r2SCAN meta-GGA run on ε-Al8Fe5, substitutional Hf on the Al site (12-fold site), 1 of 16 replaced finished: density of states within about 0.4 eV of the Fermi level = 0.469 states/eV per atom, spin polarisation near the Fermi level = -32.98 %, net spin moment of the cell = 17.22 μB, largest spin moment on one atom = 2.218 μB
HSE06 hybrid DFT run on Sn4MnTe5 (110) (I4), 6.9 Å slab (remark: not the ground state) finished: ionization potential = 4.60 eV
MS0 run on Magnéli phase Ti8O15, substitutional F on the O site (site 14 of 15), 1 of 30 replaced (remark: doubtful: it includes the strain energy of another functional's geometry) finished: substitution energy = 0.30 eV
DFT-LDA run on VAg3S3Se (R3m) finished: hole mass (harmonic mean over directions) = 0.608 m_e
DFT-LDA run on ordered In0.25Ga0.75Se (P2/m), isolated sheet, 1L (remark: doubtful) finished: electron affinity = 4.46 eV
optB86b-vdW run on Rh7Co2 (P-31m) (remark: not the ground state; doubtful: it includes the strain energy of another functional's geometry) finished: energy of formation = 0.06 eV per atom
DD-r2SCANH run on Zn3Mg2Se4Te (R3m), neutral Te antisite on the Se site (site 4 of 4), supercell of 40 atoms finished: calculated widest gap near the Fermi level = 2.160 eV, calculated gap between filled and empty levels = 2.160 eV
HISS run on Co2MnSe6 (C2/m), isolated sheet, 1L finished: density of states within about 0.2 eV of the Fermi level = 0.259 states/eV per atom, largest spin moment on one atom = 3.745 μB